B3LYP-D4/C-PCM with no outer waters predicts that aqueous [Ce(CH4N2O)(H2O)7]³⁺ (dodecahedral, doublet, ligand bound by 1 carbonyl O; ligand, in any protonation state: urea) has a bond length from Ce to the ligand's carbonyl O of 2.419 Å, a d_min(Ce–OH2) of 2.572 Å and a longest Ce–water bond distance of 2.607 Å.